Calculated properties

PBEsol+SOC predicts that the neutral W vacancy in WZn2MgO6 [R3] (periodic cell with 40 atoms) has a net spin moment of the cell of 5.999 μB, a largest spin moment on one atom of 0.629 μB and a largest orbital moment on one atom, in size of 0.007 μB.
r²SCAN predicts that Al substituting for Si (site 1 of 4) in TiSi2C3 [Cm] (1 in 16) has a net spin moment of the cell of 1 μB and a largest spin moment on one atom of 0.314 μB.
r²SCAN+rVV10 gives Ta incorporated on the Hf sublattice in HfBaN2 [P4/nmm] (site fraction 1/8) (remark: doubtful) a net spin moment of the cell of 0.407 μB and a largest spin moment on one atom of 0.050 μB.
r²SCAN+rVV10 predicts that Sb incorporated on the Te sublattice (10-fold site) in PbTl4Te3 [I4/mcm] (16.7% Sb doping) (remark: doubtful: the moment doesn't fit the electron count, so bands are partly filled on this k-mesh) has a net spin moment of the cell of 0.666 μB and a largest spin moment on one atom of 0.248 μB.
PBEsol predicts that Mo incorporated on the Zn sublattice in trirutile Ta2ZnO6 (site fraction 1/4) has a net spin moment of the cell of 2 μB.
BLYP predicts that Ag incorporated on the In sublattice in InN [F-43m] (site fraction 1/16) has a net spin moment of the cell of 2.072 μB and a largest spin moment on one atom of 0.369 μB.
PBEsol gives Pt incorporated on the Ca sublattice in K2NiF4-type Ca2SiO4 (site fraction 1/10) a net spin moment of the cell of 1.998 μB and a largest spin moment on one atom of 1.273 μB.
HSE06 gives Sn incorporated on the In sublattice (next to 2 As and 2 Te) in In3AgAs2Te2 [P-4m2] (site fraction 1/12) (remark: doubtful) a net spin moment of the cell of 0.997 μB.
PBEsol predicts that Se incorporated on the O sublattice in Ni2SiO4 spinel (site fraction 1/16) (remark: doubtful: the moment doesn't fit the electron count, so bands are partly filled on this k-mesh) has a net spin moment of the cell of 15.55 μB and a largest spin moment on one atom of 1.573 μB.
r²SCAN+D3(BJ) gives the neutral Br vacancy in HgC4N2H4Br2 [C2/m] (periodic cell with 26 atoms) a net spin moment of the cell of 1 μB and a largest spin moment on one atom of 0.270 μB.
r²SCAN+rVV10 predicts that Fe substituting for Si in BeAg2SiTe4 [I-4] (1 in 4) has a net spin moment of the cell of 4 μB and a largest spin moment on one atom of 3.470 μB.
PBEsol predicts that hexagonal close-packed Ni has a net spin moment of the cell of 23.43 μB and a largest spin moment on one atom of 0.673 μB. In experiments on Ni (fcc, Fm-3m), the ordered moment is 0.6 μB (for Ni, 0 K, neutron diffraction).
r²SCAN+SOC gives Re substituting for Si (site 1 of 2) in 4H-SiC [P63mc] (1 in 16) a net spin moment of the cell of 0.987 μB, a largest spin moment on one atom of 0.826 μB and a largest orbital moment on one atom, in size of 0.011 μB.
r²SCAN+rVV10 gives Li substituting for In in CdIn2O4 [I41/amd] (1 in 8) a net spin moment of the cell of 2 μB and a largest spin moment on one atom of 0.256 μB.
r²SCAN predicts that C incorporated on the O sublattice (site 3 of 3) in V2CaO6 [C2/m] (site fraction 1/18) has a net spin moment of the cell of 2 μB.
N12-SX gives a neutral Bi-on-U antisite defect in BiUTe [P4/nmm] (periodic cell with 24 atoms) a net spin moment of the cell of 17.09 μB and a largest spin moment on one atom of 2.622 μB.